Calculated properties

interface of indium phosphide with In<sub>0.875</sub>Ga<sub>0.125</sub>As<sub>0.3125</sub>P<sub>0.6875</sub> on a (001) InP substrate
functional: HSE06 + SOC
conduction band step from InP to In<sub>0.875</sub>Ga<sub>0.125</sub>As<sub>0.3125</sub>P<sub>0.6875</sub>: -0.141 eV
valence band step from In<sub>0.875</sub>Ga<sub>0.125</sub>As<sub>0.3125</sub>P<sub>0.6875</sub> to InP: -0.179 eV
calculated energy gap of InP: 1.38 eV
calculated energy gap of In<sub>0.875</sub>Ga<sub>0.125</sub>As<sub>0.3125</sub>P<sub>0.6875</sub>: 1.06 eV

barium zirconate (100)/zinc gallium telluride (100) heterojunction
functional: r²SCAN+rVV10 with HSE06 band edges
valence band step from ZnGa<sub>2</sub>Te<sub>4</sub> to BaZrO<sub>3</sub>: -0.223 eV
conduction band step from ZnGa<sub>2</sub>Te<sub>4</sub> to BaZrO<sub>3</sub>: 2.92 eV

P63/mmc AuSn(10-11) on I41/a ZrGeO4(112)
functional: r²SCAN+rVV10
shortest interfacial contact distance: 2.09 angstrom
interfacial dipole energy: -1.06 eV

CuAl(11-2)/ruthenium(10-11) interface, lattice match 2
functional: r²SCAN+rVV10
work of interfacial separation: 4.76 J/m^2
shortest interfacial contact distance: 2.44 angstrom
contact potential difference V<sub>CPD</sub>: -0.586 eV

tetragonal ordered Mg<sub>0.25</sub>Zn<sub>0.75</sub>Te (space group I-42m)
functional: r2SCAN
ΔE<sub>f</sub>: -0.68 eV atom⁻¹

Co<sub>2</sub>FeAl(110)/Ga<sub>2</sub>AsP(100) [zincblende (110)] interface
functional: r²SCAN+rVV10
remark: this method failed a lab check: work of separation
work of interfacial separation: 2.54 J/m^2

P4/mmm MnIr(101) on Fm-3m MgSe(100)
functional: r²SCAN+rVV10 with HSE06 band edges
remark: this method failed a lab check: a barrier's change between two metals on one substrate
Schottky barrier to the conduction band: 0.401 eV
Schottky barrier to the valence band: 2.14 eV

rhenium(10-10)/cubic gallium nitride (100) interface
functional: r²SCAN+rVV10
remark: this method failed a lab check: work of separation
work of interfacial separation: 5.22 J/m^2

zirconium triselenide (001)/BaAu<sub>2</sub>O<sub>4</sub>(112) interface
functional: r²SCAN+rVV10
shortest interfacial contact distance: 1.74 angstrom

Nb<sub>5</sub>Te<sub>4</sub>(100)/Zr<sub>3</sub>AlN(001) interface
functional: r²SCAN+rVV10
work of interfacial separation: 1.23 J/m^2
shortest interfacial contact distance: 2.62 angstrom
contact potential difference V<sub>CPD</sub>: 0.0860 eV

magnesium germanium phosphide (100)/Mg<sub>3</sub>Nb<sub>6</sub>O<sub>11</sub>(0001) heterojunction
functional: r²SCAN+rVV10 with HSE06 band edges
valence band step from Mg<sub>3</sub>Nb<sub>6</sub>O<sub>11</sub> to MgGeP<sub>2</sub>: -0.330 eV
conduction band step from Mg<sub>3</sub>Nb<sub>6</sub>O<sub>11</sub> to MgGeP<sub>2</sub>: 0.574 eV

InGaO<sub>3</sub>(0001)/iron diphosphide (001) heterojunction
functional: r²SCAN+rVV10 with HSE06 band edges
valence band step from FeP<sub>2</sub> to InGaO<sub>3</sub>: -2.58 eV
conduction band step from FeP<sub>2</sub> to InGaO<sub>3</sub>: -0.897 eV